Calculations on CsKTe (space group P42/mmc) with hybrid DFT (HSE06) yield a calculated electronic band gap of 2.37 eV. Calculations on sodium thioantimonate (space group P-43m) with DFT (PBEsol) yield a bulk modulus K of 24 GPa. With GAM, we obtain for PdPtSr4 (space group P-1) a D(E) averaged from about 0.4 eV below to about 0.4 eV above EF of 0.539 states/eV per atom. Calculations on ordered Mg0.5Cd0.25Zn0.25O (space group R-3m) with MACE-MPA-0 (machine-learned potential) yield a min. optical phonon freq. at Γ (imag. as negative) of 85.31 1/cm. Calculations on CaCsI6La (space group P312) with hybrid DFT (HSE06) yield a calculated Eg (direct) of 4.674 eV. With PET-MAD-S 1.6 (machine-learned potential), we obtain for BClN2Zn2 (space group C2/c) a formation energy per atom of -0.77 eV/atom. With HSE03, we obtain for CuPdZn2 (space group P4/mmm) a calculated electronic band gap of 0.00 eV. Calculations on AgTe2Y (space group P-3m1) with DFT (LDA) (remark: without LO-TO splitting) yield a highest Γ-point phonon frequency of 182 1/cm. With DFT (r2SCAN), we obtain for AgAu5Pt2 (space group I4/mmm) (under uniaxial strain of -1% in the [110] direction) (remark: without LO-TO splitting) a highest Γ-point phonon frequency of 170 1/cm. With DFT (r2SCAN), we obtain for AgCuSb (space group F-43m) (ε_biax = -1.5% in the (001) plane) an atomic volume of 19.3 Å^3/atom. With HSEsol+SOC, we obtain for BaPt2Y (space group P4/mmm) (lattice parameters set to CaYPt2 values) a D(E) averaged from about 0.2 eV below to about 0.2 eV above EF of 0.310 states/eV per atom and a mean Fermi velocity ⟨vF⟩ of 7.233 10⁵ m/s. With DFT (PBEsol), we obtain for Ag3SSe3Ta (space group R3m) (ε_biax = -1.5% in the (0001) plane) a static dielectric constant κ of 6.0.